short-circuited W(110)/Pca2_1-HfO2(001)/W(110) heterostructure, 8 cation planes thick, bcc W strained to fit the film, abrupt single-domain model, polarization counted from cubic fluorite, with 1/2 N added for each outermost cation at its top interface, polarized toward the top interface | LDA on r2SCAN+rVV10 geometries (remark: the same calculation in HSE06 missed its lab check) | electron barrier (interface that the polarization points away from) 1.45 eV | electron barrier (interface that the polarization points toward) 1.64 eV | hole barrier (interface that the polarization points away from) 2.86 eV | hole barrier (interface that the polarization points toward) 2.67 eV
a shorted capacitor of polar (Pca21) ZrO2 (001) between Ti-ended TiN(111) electrodes, 8 cation planes thick, rock-salt TiN strained to fit the film, abrupt single-domain model, polarization counted from cubic fluorite, with 1/2 O removed for each outermost cation at its top interface, polarized toward the top interface | r2SCAN+rVV10 (remark: the same calculation in HSE06 missed its lab check; a band edge is near the Fermi level in r2SCAN+rVV10, so carriers may spill into the film; electrons in the film probably pin an interface's barrier) | electron barrier (interface that the polarization points away from) 0.87 eV | electron barrier (interface that the polarization points toward) 0.23 eV | hole barrier (interface that the polarization points away from) 3.56 eV | hole barrier (interface that the polarization points toward) 4.20 eV
short-circuited TiN(111)/Pca2_1-Hf0.5Zr0.5O2(001)/TiN(111) heterostructure with each electrode terminated by its Ti plane, 8 cation planes thick, ordered alloy, rock-salt TiN strained to fit the film, abrupt single-domain model, polarization counted from cubic fluorite, with 1/6 O added for each outermost cation at its top interface, polarized away from the top interface | HSE06 band edges on the r2SCAN+rVV10 line-up (remark: this method missed its lab check; the film became distorted at an interface) | electron barrier (interface that the polarization points toward) 0.82 eV